Simulation summary

Calculations on GeSi5 (#164) (uniaxially strained by +2% along [0001]) with CHGNet 0.3.0 (machine-learned potential) yield a lowest zone-center optical phonon frequency (negative if imaginary) of 33.01 1/cm.
Calculations on Co3Hf2Y2 (#166) with SevenNet-0 (machine-learned potential) (remark: doubtful: it relaxed to a cell whose proportions differ from the given one's by over 8%) yield a lowest zone-center optical phonon frequency (negative if imaginary) of 73.53 1/cm.
With MACE-MPA-0 (machine-learned potential), we obtain for CoInAl4 (Pm) a lowest zone-center optical phonon frequency (negative if imaginary) of 66.32 1/cm.
Calculations on Ba6MgAg (I4/mmm) with HSE06 yield a lowest zone-center optical phonon frequency (negative if imaginary) of 32.55 1/cm.
Calculations on Al3CuP2Te2 (#115) with MACE-MPA-0 (machine-learned potential) yield a lowest zone-center optical phonon frequency (negative if imaginary) of 48.64 1/cm.
Calculations on ZnPbTe2 (#160) with PET-OMat-S+D3(BJ) (machine-learned potential) yield a lowest zone-center optical phonon frequency (negative if imaginary) of 21.88 1/cm.
With Stillinger-Weber (force field), we obtain for Hg7CdS6Se2 (#156) a lowest zone-center optical phonon frequency (negative if imaginary) of 20.13 1/cm.
Calculations on In2AuPd (#164) with PBEsol yield a lowest zone-center optical phonon frequency (negative if imaginary) of 93.17 1/cm.
Calculations on Y5As (#166) with SevenNet-l3i5 (machine-learned potential) yield a lowest zone-center optical phonon frequency (negative if imaginary) of 38.08 1/cm.
Calculations on Al2MoTi3 (#65) with PBEsol yield a lowest zone-center optical phonon frequency (negative if imaginary) of 119.8 1/cm.
With vdW-DF-cx, we obtain for BiNa2Tl (#59) a lowest zone-center optical phonon frequency (negative if imaginary) of 25.11 1/cm.
With MEAM (force field), we obtain for Pd5Ni4 (Immm) a lowest zone-center optical phonon frequency (negative if imaginary) of 84.21 1/cm.
With HSE06, we obtain for V2HfC2 (#71) a lowest zone-center optical phonon frequency (negative if imaginary) of 160.2 1/cm.
With MACE-MPA-0 (machine-learned potential), we obtain for OsCoYGe2 (#119) a lowest zone-center optical phonon frequency (negative if imaginary) of 81.50 1/cm.
With PBEsol, we obtain for Sn4Ag3Ni5Zr4 (#215) a lowest zone-center optical phonon frequency (negative if imaginary) of -36.21 1/cm.
With PBEsol, we obtain for Sn5GaMg4 (#123) a lowest zone-center optical phonon frequency (negative if imaginary) of 21.04 1/cm, an optical reflectivity at a wavelength of 589 nm of 77.07 %, a refractive index at a wavelength of 589 nm of 2.490, an extinction coefficient at 589 nm of 5.591, a refractive index at a wavelength of 193 nm of 0.221 and an extinction coefficient at 193 nm of 1.974.
With PET-OMat-S (machine-learned potential), we obtain for In3Al2Ga2Sb2As5 (Cm) a lowest zone-center optical phonon frequency (negative if imaginary) of 37.05 1/cm.
With SG4, we obtain for AlZn2NaSe4 (#121) a lowest zone-center optical phonon frequency (negative if imaginary) of 49.39 1/cm.
Calculations on C32H34N2O2S2 (#2) (P = 1.5 GPa) with r2SCAN+D3(BJ) yield a lowest zone-center optical phonon frequency (negative if imaginary) of 40.25 1/cm.
Calculations on GaBN2 (#115) with PBEsol yield a lowest zone-center optical phonon frequency (negative if imaginary) of 336.6 1/cm, a mean clamped-ion dielectric constant of 5.481, a n∞ (orientational average) of 2.341 and a birefringence (ne − no) of 0.074.
With MACE-MPA-0 (machine-learned potential), we obtain for InCo2Mg (#123) a lowest zone-center optical phonon frequency (negative if imaginary) of 82.24 1/cm.
With SevenNet-l3i5 (machine-learned potential), we obtain for MgPbS2 (Pmc21) a lowest zone-center optical phonon frequency (negative if imaginary) of 21.41 1/cm.
Calculations on C20H18F2N2O4 (#2) with rVV10 yield a lowest zone-center optical phonon frequency (negative if imaginary) of 43.19 1/cm.
Calculations on Al6Zn4TiHf (#121) with PET-MAD-S 1.6 (machine-learned potential) yield a lowest zone-center optical phonon frequency (negative if imaginary) of 80.90 1/cm.